DFT results

Ag2MgSiO4 in I-4, at 6 GPa / DFT (r2SCAN) / average electron effective mass: 0.39 m0
NiZnAs in F-43m / HSE12s / calculated E_gap: 0.00 eV
CuIn4AlTe8 in P-42m / PET-OMat-S (machine-learned potential) (remark: without LO-TO splitting) / maximum zone-center phonon frequency (no LO-TO splitting): 302 cm-1
FeRh4AuGa2 in P4/mmm / MGGAC / density of electronic states g(E) within roughly 0.2 eV on either side of the Fermi level: 0.436 states/eV per atom / near-E_F spin polarization: -49.25 % / largest on-site spin moment: 3.447 μ_B